Calculated properties

## ZnF adsorbed on Ru(0001)
rev-vdW-DF2 results
closest Zn(ads)–Ru(surf) contact: 2.66 Å
r(Zn–F) within the adsorbate: 1.77 Å